Computed values

When TaRu (space group P4/mmm, No. 123) (under 8 GPa pressure) is calculated with MS-B86bl, the theoretical band gap Eg is 0.0 eV.

We ran PET-MAD-S 1.6 (machine-learned potential) on MgSn₂Bi₂ (space group R-3m, No. 166) and found that its compression modulus is 40 GPa.